DFT results

3C-SiC (F-43m) with Zn on 3.12% of the Si sites (1.5×10²¹ cm⁻³), periodic array of neutral dopants, at the undoped r2SCAN lattice, no spin-orbit coupling
functional: LAK on r²SCAN geometries
remark: not checked against measurements; its carriers are neither clearly free nor bound
shift of the conduction band minimum on doping, referenced to the host atomic cores: 0.146 eV
CBM spectral weight: 97 %
percentage contribution of zinc to the conduction band minimum (CBM): 2.3 %
energy of the minority-spin conduction band edge relative to the majority-spin edge: 0.002 eV

Be-doped 3C-SiC (F-43m, 7.6×10²⁰ cm⁻³, 1.56% of Si sites substituted), non-SOC calculation, ordered array of charge-neutral dopants, undoped r2SCAN cell parameters, dopant point group 3m
functional: TASK on r²SCAN geometries
remark: not checked against measurements; another form is close in energy, and other methods may prefer it; its carriers are neither clearly free nor bound
shift of the conduction band minimum on doping, referenced to the host atomic cores: 0.075 eV
CBM spectral weight: 99 %
percentage contribution of beryllium to the conduction band minimum (CBM): 0.3 %
energy of the minority-spin conduction band edge relative to the majority-spin edge: 0.003 eV